Formula  Symmetry  Case  experiment  Theory  Result
SnGe5Te6  Pm, No. 6  -  -  DFT (r2SCAN)  lattice parameter along the a axis 4.454 angstrom; b-axis lattice constant 12.71 angstrom; lattice constant c 6.180 angstrom
BaSr2Ag3O6  C2/m, No. 12  -  -  DFT (r2SCAN)  lattice parameter along the a axis 9.186 angstrom; b-axis lattice constant 5.976 angstrom; lattice constant c 6.887 angstrom; density 6.546 g/cm³; average nearest-neighbour interatomic distance 2.249 angstrom; cell angle beta (conventional cell) 100.7 deg
RbTlCdSe2  C2/m, No. 12  Cl on the Se site (ClSe) (3-fold site), 1 in 12  -  DFT (r2SCAN)  lattice parameter along the a axis 17.65 angstrom; b-axis lattice constant 4.421 angstrom; lattice constant c 9.944 angstrom; average of the 3 shortest interatomic distances from the doping site 2.960 angstrom; volume change per atom -1.250 %
LaPdNi3B  P6/mmm, No. 191  Mn on the Ni site (MnNi), 1 in 18  -  DFT (r2SCAN)  lattice parameter along the a axis 5.182 angstrom; lattice constant c 7.176 angstrom; average of the 2 shortest interatomic distances from the doping site 2.194 angstrom; volume change per atom 0.985 %
Zr5FeSb3  P63/mcm, No. 193  -  -  DFT (PBEsol)  lattice parameter along the a axis 8.549 angstrom; lattice constant c 5.718 angstrom
ScZn3InO6  R3m, No. 160  Al on the Zn site (AlZn) (site 3 of 3), 1 in 9  -  DFT (r2SCAN)  lattice parameter along the a axis 3.349 angstrom; lattice constant c 42.02 angstrom; average of the 4 shortest interatomic distances from the doping site 1.805 angstrom; volume change per atom -0.192 %
ZnHfN2  I-42d, No. 122  C on the N site (CN), 1 in 16  -  DFT (r2SCAN)  lattice parameter along the a axis 4.697 angstrom; lattice constant c 9.791 angstrom; average of the 4 shortest interatomic distances from the doping site 2.097 angstrom; volume change per atom 0.451 %
GeSbTe3  -  P on the Sb site (PSb) in a sheet, 1 in 8  -  DFT (r2SCAN)  lattice parameter along the a axis 4.118 angstrom; b-axis lattice constant 7.038 angstrom; vertical distance between the top and bottom atoms 7.290 angstrom; average of the 6 shortest interatomic distances from the doping site 2.881 angstrom; relative change in area per atom -0.793 %
Sr2CaPt7Al2  C2/m, No. 12  -  -  DFT (r2SCAN)  lattice parameter along the a axis 9.682 angstrom; b-axis lattice constant 5.592 angstrom; lattice constant c 8.985 angstrom
LaRh6Si3Sb  P-6m2, No. 187  -  -  DFT (r2SCAN)  lattice parameter along the a axis 7.200 angstrom; lattice constant c 3.868 angstrom
Mn2Ga5  P4/mbm  Cu substituting for Mn, 1 in 12  -  DFT (r2SCAN)  lattice parameter along the a axis 8.801 angstrom; lattice constant c 2.709 angstrom; average of the 12 shortest interatomic distances from the doping site 2.684 angstrom; volume change per atom 0.681 %
Hf3Cu6Ga5  C2/m, No. 12  -  -  DFT (r2SCAN)  lattice parameter along the a axis 12.34 angstrom; b-axis lattice constant 8.755 angstrom; lattice constant c 4.046 angstrom
L12 Pt3Ag  Pm-3m  Li substituting for Pt, 4.17% Li  -  DFT (r2SCAN)  lattice parameter along the a axis 3.962 angstrom; average of the 12 shortest interatomic distances from the doping site 2.776 angstrom; volume change per atom -0.386 %
In2Al4As3Sb3  P3m1, No. 156  Bi on the Sb site (BiSb) (site 3 of 3), 1 in 12  -  DFT (r2SCAN)  lattice parameter along the a axis 4.290 angstrom; lattice constant c 21.09 angstrom; average of the 4 shortest interatomic distances from the doping site 2.767 angstrom; volume change per atom 0.357 %
Na4MgSi2Se6  C2, No. 5  In on the Si site (InSi), 1 in 4  -  DFT (r2SCAN)  lattice parameter along the a axis 7.697 angstrom; b-axis lattice constant 12.03 angstrom; lattice constant c 7.132 angstrom; average of the 4 shortest interatomic distances from the doping site 2.582 angstrom; volume change per atom 3.039 %
Mg2Ir5CuB2  P4/mbm, No. 127  Zn on the Ir site (ZnIr) (4-fold site), 1 in 20  -  DFT (r2SCAN)  lattice parameter along the a axis 9.337 angstrom; lattice constant c 2.924 angstrom; average of the 4 shortest interatomic distances from the doping site 2.337 angstrom; volume change per atom 0.201 %
Au3Ag  Cmmm, No. 65  Li on the Ag site (LiAg), 1 in 8  -  DFT (r2SCAN)  lattice parameter along the a axis 5.795 angstrom; b-axis lattice constant 8.247 angstrom; lattice constant c 2.907 angstrom; average of the 12 shortest interatomic distances from the doping site 2.877 angstrom; volume change per atom -0.593 %
GaAl3P4  Pmm2, No. 25  Sn on the Al site (SnAl) (site 1 of 2), 1 in 12  -  DFT (r2SCAN)  lattice parameter along the a axis 3.879 angstrom; b-axis lattice constant 7.743 angstrom; lattice constant c 5.505 angstrom; average of the 4 shortest interatomic distances from the doping site 2.532 angstrom; volume change per atom 1.213 %
magnesium tantalate  P42/mnm, No. 136  -  a = 4.713, c = 9.187 Å (trirutile)  DFT (PBEsol)  lattice parameter along the a axis 4.728 angstrom; lattice constant c 9.181 angstrom
Pt2Cu3Al2  R3m  -  -  DFT (r2SCAN)  lattice parameter along the a axis 2.764 angstrom; lattice constant c 43.36 angstrom; density 11.02 g/cm³; average nearest-neighbour interatomic distance 2.581 angstrom; shortest interatomic contact 2.546 angstrom
MoAl5  C2/c, No. 15  Mn on the Mo site (MnMo), 1 in 6  -  DFT (r2SCAN)  lattice parameter along the a axis 8.467 angstrom; b-axis lattice constant 4.887 angstrom; lattice constant c 9.197 angstrom; average of the 12 shortest interatomic distances from the doping site 2.757 angstrom; volume change per atom -0.413 %
Co2ZnSi  Cmmm, No. 65  -  -  DFT (r2SCAN)  lattice parameter along the a axis 3.821 angstrom; b-axis lattice constant 3.824 angstrom; lattice constant c 5.920 angstrom; density 8.116 g/cm³; average nearest-neighbour interatomic distance 2.371 angstrom; average distance from Zn to its 14 nearest neighbors 2.634 angstrom
La2Zr2O7  Fd-3m  Ru substituting for Zr, 1 in 8  -  hybrid DFT (HSE06)  lattice parameter along the a axis 10.74 angstrom; average of the 6 shortest interatomic distances from the doping site 2.018 angstrom; volume change per atom -1.120 %
Pt2AuZn3  P4/mmm, No. 123  -  -  DFT (r2SCAN)  lattice parameter along the a axis 2.871 angstrom; lattice constant c 10.68 angstrom; density 14.77 g/cm³; average nearest-neighbour interatomic distance 2.671 angstrom; shortest interatomic contact 2.641 angstrom